{"formula": "amorphous InGaZnO4 quenched at 3 K/ps", "case": "O atom (bonded to 1 In, 1 Ga and 2 Zn at 1.83 to 2.31 Å), quenched structure 7, no defects", "xc": "r2SCAN with semicore states", "remark": "such values missed their lab check; a learned potential made the glass", "quadrupole coupling C_Q of ¹⁷O [MHz]": 3.01}
{"formula": "amorphous multicomponent oxide with In, Ga and Zn cations in a mole ratio of 4:2:3", "case": "O atom (bonded to 2 Ga and 1 Zn; to 2 Ga and 2 Zn without the defect; 2.44 Å from the defect) at an O vacancy holding one H (charge -1; as H on metal; the missing O was bonded to 1 In, 1 Ga and 2 Zn; nearest metals Zn at 1.6 Å, In at 2.0 Å, In at 2.2 Å, Zn at 2.3 Å and Ga at 3.0 Å)", "xc": "HSE06 on r2SCAN geometries", "remark": "such values missed their lab check; a learned potential made the glass; it may ionize in a larger cell; metals trap two of the electrons, and in HSE06 such forms are almost never as stable as charge +1", "quadrupole coupling C_Q of ¹⁷O [MHz]": 4.94}
{"formula": "amorphous multicomponent oxide with In, Ga and Zn cations in a mole ratio of 10:1:1", "case": "O atom (bonded to 3 In and 1 Zn at 2.01 to 2.26 Å), quenched structure 4, no defects", "xc": "HSE06 on r2SCAN geometries", "remark": "such values missed their lab check; a learned potential made the glass", "quadrupole coupling C_Q of ¹⁷O [MHz]": -2.80}
{"formula": "amorphous indium-gallium oxide (1:2 In:Ga)", "case": "O atom (bonded to 2 In and 1 Ga; 3.27 Å from the defect) at interstitial H (charge -1; as H on metal; nearest metals In at 1.8 Å, Ga at 1.9 Å, Ga at 3.2 Å, In at 3.3 Å and Ga at 3.7 Å)", "xc": "LAK on r2SCAN geometries", "remark": "such values missed their lab check; a learned potential made the glass; usually not the lowest form at this charge", "quadrupole coupling C_Q of ¹⁷O [MHz]": 4.80}
{"formula": "amorphous Ga-Zn oxide (Ga:Zn = 5:1)", "case": "O atom (bonded to 2 Ga and 1 Zn; 2.78 Å from the defect) at interstitial H (charge -1; as H on metal; nearest metals Ga at 1.6 Å, Ga at 2.1 Å, Ga at 3.0 Å, Ga at 3.1 Å and Zn at 3.3 Å)", "xc": "HSE06 on r2SCAN geometries", "remark": "such values missed their lab check; a learned potential made the glass; usually not the lowest form at this charge; includes a lasting rearrangement of the glass", "quadrupole coupling C_Q of ¹⁷O [MHz]": 5.40}
{"formula": "amorphous In-Ga-Zn oxide (In:Ga:Zn = 5:1:6)", "case": "O atom (bonded to 1 In, 1 Ga and 2 Zn; 2.83 Å from the defect) at interstitial H (charge -1; as a hydroxyl; nearest metals Zn at 2.4 Å, Zn at 2.5 Å, Zn at 2.5 Å, Ga at 2.7 Å and In at 2.8 Å)", "xc": "LAK on r2SCAN geometries", "remark": "such values missed their lab check; a learned potential made the glass; it may ionize in a larger cell; metals trap two of the electrons, and in HSE06 such forms are almost never as stable as charge +1; includes a lasting rearrangement of the glass", "quadrupole coupling C_Q of ¹⁷O [MHz]": -1.66}
{"formula": "amorphous multicomponent oxide with In, Ga and Zn cations in a mole ratio of 1:3:2", "case": "O atom (bonded to 2 In, 1 Ga and 1 Zn; 3.92 Å from the defect) at an O vacancy (charge 0; the missing O was bonded to 1 In and 2 Ga; nearest metals Ga at 1.5 Å, Ga at 1.6 Å, In at 2.7 Å, Zn at 3.3 Å and In at 3.5 Å)", "xc": "DFT (r2SCAN)", "remark": "such values missed their lab check; a learned potential made the glass", "quadrupole coupling C_Q of ¹⁷O [MHz]": -2.58, "field-gradient asymmetry η": 0.47}
{"formula": "amorphous In-Ga-Zn oxide (In:Ga:Zn = 1:3:6)", "case": "O atom (bonded to 4 Zn; 2.83 Å from the defect) at an O vacancy holding two H (charge 0; as two H on metals; the missing O was bonded to 1 In, 1 Ga and 2 Zn; nearest metals Ga at 1.8 Å, Zn at 1.8 Å, Zn at 2.5 Å, In at 2.9 Å and Zn at 3.5 Å)", "xc": "DFT (r2SCAN)", "remark": "such values missed their lab check; a learned potential made the glass; includes a lasting rearrangement of the glass", "quadrupole coupling C_Q of ¹⁷O [MHz]": 1.78, "field-gradient asymmetry η": 0.87}
{"formula": "amorphous In-Ga-Zn oxide (In:Ga:Zn = 1:1:4)", "case": "O atom (bonded to 1 In and 3 Zn; 3.01 Å from the defect) at an O vacancy holding one H (charge +1; as H on metal; the missing O was bonded to 4 Zn; nearest metals Zn at 2.0 Å, Zn at 2.0 Å, Zn at 2.0 Å, Zn at 3.0 Å and Zn at 3.4 Å)", "xc": "LAK on r2SCAN geometries", "remark": "such values missed their lab check; a learned potential made the glass", "quadrupole coupling C_Q of ¹⁷O [MHz]": 3.55}
{"formula": "amorphous In-Ga-Zn oxide (In:Ga:Zn = 2:1:1)", "case": "O atom (bonded to 1 In, 1 Ga and 2 Zn; 3.07 Å from the defect) at interstitial H (charge -1; as H on metal; nearest metals Zn at 1.6 Å, Zn at 1.7 Å, In at 2.6 Å, Ga at 2.9 Å and Zn at 3.2 Å)", "xc": "DFT (r2SCAN)", "remark": "such values missed their lab check; a learned potential made the glass; usually not the lowest form at this charge; includes a lasting rearrangement of the glass", "quadrupole coupling C_Q of ¹⁷O [MHz]": 2.67, "field-gradient asymmetry η": 0.80}
{"formula": "amorphous multicomponent oxide with In, Ga and Zn cations in a mole ratio of 3:1:2", "case": "O atom (bonded to 2 In and 2 Zn; 2.75 Å from the defect) at an O vacancy holding two H (charge +2; as one H on metal and a hydroxyl; the missing O was bonded to 4 In; nearest metals In at 2.0 Å, In at 2.2 Å, In at 2.3 Å, In at 2.5 Å and Ga at 3.5 Å)", "xc": "DFT (r2SCAN)", "remark": "such values missed their lab check; a learned potential made the glass; includes a lasting rearrangement of the glass", "quadrupole coupling C_Q of ¹⁷O [MHz]": -1.85, "field-gradient asymmetry η": 0.51}
{"formula": "amorphous indium-zinc oxide (1:2 In:Zn)", "case": "O atom (bonded to 4 Zn; 2.88 Å from the defect) at an O vacancy holding one H (charge -1; as H on metal; the missing O was bonded to 1 In and 3 Zn; nearest metals In at 1.9 Å, Zn at 1.9 Å, Zn at 2.3 Å, Zn at 2.4 Å and Zn at 3.6 Å)", "xc": "LAK on r2SCAN geometries", "remark": "such values missed their lab check; a learned potential made the glass; it may ionize in a larger cell; metals trap two of the electrons, and in HSE06 such forms are almost never as stable as charge +1", "quadrupole coupling C_Q of ¹⁷O [MHz]": 1.88}